{"formula": "reaction C2Cl4(g) + e⁻ → CCl2CCl⁺(g) + Cl(g) + 2e⁻", "case": "parent molecule: tetrachloroethylene", "xc": "ωB97M-V//ωB97X-D3(BJ)", "thermochemical threshold at 0 K [eV]": 12.53}
{"formula": "In-doped layered hexagonal AlN (33.3% of cation sites, layers held flat)", "case": "wz (0001) in-plane lattice, ε∥ = +3%, 1 SQS, Al32In16N48", "xc": "r2SCAN+rVV10", "average effective coordination number of Al": 3.7, "average length of bonds to Al [Å]": 1.893, "average effective coordination number of In": 4.1, "average length of bonds to In [Å]": 2.115, "average effective coordination number of N": 3.5, "average length of bonds to N [Å]": 1.940}
{"formula": "atomic Cl adsorbed on W(110), with half a layer of O in threefold hollows (2×1)", "case": "adsorbate density 0.88 nm^-2", "xc": "RPA@PBEsol//r2SCAN+rVV10", "remark": "not checked against measurements", "adsorption energy (negative if bound) [eV]": -3.40}
{"formula": "reaction SiOCH(CH2N(CH3)2)(CH3)* → dmap* + Si* on Si-terminated NiSi2(111)", "case": "dmap: 1-dimethylamino-2-propoxide", "xc": "r2SCAN+rVV10//rev-vdW-DF2", "remark": "not checked against measurements", "reaction energy for separately adsorbed reactants and products [eV]": -0.64}
{"formula": "Rh2P", "sg": "Fm-3m", "xc": "RPBE//rev-vdW-DF2", "remark": "not checked against measurements", "ΔHf(298 K) from Rh(s) and P(s, black), harmonic approximation [eV per atom]": -0.757}
{"formula": "oxygen vacancy (V_O) in amorphous gallium zinc oxide with Ga:Zn = 2:1", "case": "Δμ = 0 relative to ½O2, EF = CBM, sample 1 with 168 atoms", "xc": "DFT-r2SCAN", "remark": "a learned potential made the glass; not checked against measurements", "E_f + Em (lowest formation energy, long-range migration barrier), q = +2 [eV]": 4.76}
{"formula": "antipolar orthorhombic ZrO2 (space group Pbca) in which aluminum substitutes for 12.5% of the cations and fluorine for 6.25% of the anions", "case": "stress-free, Zr28Al4O60F4 SQS supercell, one configuration", "xc": "r2SCAN+rVV10", "remark": "not checked against measurements; the polar phase is strongly distorted; a more distorted form of the stress-free polar phase is lower", "energy relative to the polar o-phase (Pca2_1) [meV per formula unit]": 11.3}
{"formula": "OH-terminated amorphous Al2O3 (7.2 OH nm⁻²)", "case": "F atom (bonded to B; accepting an H bond from O; one of 3 alike) of intact adsorbed BF3, 0.90 nm⁻² coverage", "xc": "HSE06 ΔSCF on r2SCAN+rVV10 geometries", "remark": "its lab check passed, but had no case like this; one small patch, and a learned potential made the glass; the surface is metastable, as it has a lower form; a bond of the surface opens", "F 1s core ionization energy (relative to the vacuum level of the surface with no adsorbate, calibrated using one experimental peak) [eV]": 691.29}
{"formula": "clean TiN(100)", "case": "surface Ti atom (bonded to 5 N, and to F of the adsorbate; 0.1 Å below the adsorbate-free surface's top heavy atom; one of 2 alike) beside intact adsorbed CF3COOH, 0.86 nm⁻² coverage", "xc": "r2SCAN on r2SCAN+rVV10 geometries", "remark": "at best metastable, as a reacted form is lower", "Ti Bader charge (ground state) [e]": 1.82, "Bader charge on Ti in the core-hole state, including the charge of the hole [e]": 1.44}
{"formula": "hydrogenated a-SiCN containing 39 atom % H (Si36N22C28H54 supercell)", "case": "one triplet O2 molecule, at the bottleneck of one simulation cell, centered 2.02 Å from the nearest atom of the unperturbed glass, shortest guest–host contact O···H 2.09 Å", "xc": "r2SCAN+rVV10", "remark": "not checked against measurements; the glass is a bond-switching model; the search can miss sites where the gas takes an electron or reacts", "permeation activation energy EP (maximum along the most favorable pathway through the glass, measured from the free gas) [eV]": 0.22, "diffusion barrier (highest point on the lowest-barrier path through the glass, relative to the lowest-energy site) [eV]": 0.42, "ΔZPE (permeation barrier) [eV]": 0.04}
{"formula": "amorphous Al2O3 between TiN(001) electrodes", "case": "mean line of the regular Al atoms 3 to 5.5 Å from the metal in the amorphous Al2O3 in a stack", "xc": "r2SCAN ΔSCF", "remark": "one small model of the interface; the stack has a lower, rebuilt form; the oxide's binding energies are probably too high", "Al 2p CEBE (zero at EF, scale calibrated to one measured line) [eV]": 76.13}
{"formula": "gas-phase dissociative ionization e⁻ + Ru(CO)3(py) → Ru(CO)3 + pyridine⁺ + 2 e⁻", "case": "py: pyridine", "xc": "ωB97M-V//ωB97X-D3(BJ)", "remark": "not checked against measurements", "thermochemical threshold at 0 K [eV]": 10.65}
{"formula": "Si-O bond-breaking step in wet etching of low-k SiCOH (modeled by the Si(CH3)3-OSiH3 cluster) by H3PO4 in water", "case": "1 M etchant, +3 explicit H2O, direct reaction, no adduct formed", "xc": "ωB97M-V/SMD//B3LYP-D4", "remark": "this method missed its lab check", "electronic part (gas phase) of the Gibbs activation barrier at 25 °C [kJ mol⁻¹]": -0.1, "implicit solvation contribution to the free energy barrier at 25 °C [kJ mol⁻¹]": 49.2, "ΔZPE‡ at 25 °C [kJ mol⁻¹]": 0.5, "thermal enthalpy component of the free energy barrier at 25 °C [kJ mol⁻¹]": -0.7, "−TΔS‡ at 25 °C [kJ mol⁻¹]": 55.8}
{"formula": "elementary step CH3C(CH)O* + * → CH3C(C)O* + H* on Mo(110)", "xc": "rev-vdW-DF2", "remark": "not checked against measurements", "reaction energy for separately adsorbed reactants and products [eV]": -0.32}
{"formula": "short-circuited Mo(110)/wurtzite Al0.67Sc0.33N(0001)/Mo(110) capacitor", "case": "8 cation planes thick, ordered alloy with zigzag chains of the rarer cation, bcc Mo strained to fit the film, abrupt single-domain model, with 1 N added for each outermost cation at its top interface, polarized toward the top interface", "xc": "TASK on r2SCAN+rVV10 geometries", "remark": "not checked against measurements", "Ez in the film (+z along the out-of-plane polarization) [MV/cm]": 6.0}
{"formula": "wurtzite CoO(0001) with 5.7 bridging OH per nm² (a model of cobalt's native oxide)", "case": "full inhibitor layer of pyridine (bound by pyridine → pyridine*), 1.40 nm² cell, 2.8 molecules per nm²", "xc": "transition-state theory on r2SCAN+rVV10", "remark": "this method missed its lab check on layers' densities and losses; this layer may not form", "log10 of the molecular desorption rate constant in s⁻¹ at 150 °C": -3.0, "log10 of the molecular desorption rate constant in s⁻¹ at 250 °C": 0.8, "log10 of the molecular desorption rate constant in s⁻¹ at 350 °C": 3.3, "log10 of the molecular desorption rate constant in s⁻¹ at 450 °C": 5.2}
{"formula": "tetragonal hafnium vanadium silicide HfVSi", "sg": "P4/nmm", "case": "crystal structure from r2SCAN", "xc": "r2SCAN + SOC + Boltzmann transport with a constant mean free path", "remark": "not checked against measurements", "orbital magnetoresistance with the field perpendicular to the current (three-axis average, field × mean free path = 100 T nm) [%]": 1.2, "orbital magnetoresistance with the field perpendicular to the current (three-axis average, field × mean free path = 1000 T nm) [%]": 29, "orbital LMR at B × MFP = 100 T nm (mean of three axes) [%]": 0.20, "orbital LMR at B × MFP = 1000 T nm (mean of three axes) [%]": 4.9}
{"formula": "monoclinic IGZO", "sg": "P2/m", "case": "gallium–vacancy defect pair (Ga_Zn–v_O), cation-ordered structure, O site coordinated by 3 In + 1 Zn (mean distance 2.12 Å), total magnetic moment 0 μB for q = +3 and 1 μB for q = +2", "xc": "DFT-HSE06", "remark": "one charge is never the lowest (negative U); the pair isn't bound at some charges", "E(2+/3+) - E_VBM [eV]": 2.42, "E_CBM - E(2+/3+) [eV]": 0.60}
{"formula": "CsCl-type ruthenium aluminide", "xc": "rev-vdW-DF2", "remark": "not checked against measurements", "Gibbs energy of formation, harmonic approximation, 200 °C [eV per atom]": -0.616, "Gibbs energy of formation, harmonic approximation, 300 °C [eV per atom]": -0.613, "Gibbs energy of formation, harmonic approximation, 400 °C [eV per atom]": -0.610}
{"formula": "elementary step SiH2Br2* + * → SiH2Br* + Br* on tetragonal WSi2(112) with Si termination", "xc": "optB88-vdW//rev-vdW-DF2", "remark": "the same calculation in rev-vdW-DF2 missed its lab check", "forward barrier Ea,fwd, referenced to the adsorbed reactant [eV]": 0.23, "transition-state energy relative to the gas-phase reactant [eV]": -0.31}
{"formula": "gaseous isopropoxodimethylaluminium (AlMe2(OiPr))", "case": "Al atom (bonded to O and 2 C), free molecule", "xc": "r2SCAN+rVV10", "internuclear distance of the aluminum-oxygen bond [Å]": 1.70, "smallest bond length d(Al–C) [Å]": 1.94, "maximum bond distance r_max(Al–C) [Å]": 1.95}
{"formula": "V_O defect in the interface region of a-SiO2 on a-InGaZnO4", "case": "distance from interface 1 into the amorphous InGaZnO4: 2.2 Å", "xc": "DFT-HSE06", "remark": "one site in one model; a metastable level; the glass itself may hold the carrier; this method missed its lab check", "+1/0 trap level above the valence band edge of amorphous InGaZnO4 [eV]": 1.87}
{"formula": "step H2O* + Cl* → HCl* + OH* on Rh(111) with a preadsorbed Cl coverage of 6.0 nm⁻²", "case": "cell cross-section 1.01 nm^2", "xc": "harmonic transition-state theory on r2SCAN+rVV10//rev-vdW-DF2", "remark": "the same calculation in rev-vdW-DF2 missed its lab check on clean surfaces' barriers; the barrier may be too high, as the path starts above the reactants' lowest state; the slab's lower magnetic state isn't used", "log₁₀(k1/s⁻¹), forward step, per site with θ = 1 for each adsorbed reactant, T = 200 °C": -3.1, "log₁₀(k1/s⁻¹), forward step, per site with θ = 1 for each adsorbed reactant, T = 300 °C": -0.2, "log₁₀(k1/s⁻¹), forward step, per site with θ = 1 for each adsorbed reactant, T = 400 °C": 1.8, "log10 kb (s⁻¹ per site, unit coverages) at 300 °C": 11.0}
{"formula": "the gas-phase dissociative electron attachment e⁻ + SiH2F2 → SiH2F⁻ + F", "xc": "CCSD(T)//ωB97X-D3(BJ)", "remark": "not checked against measurements", "thermochemical threshold at 0 K [eV]": 5.40}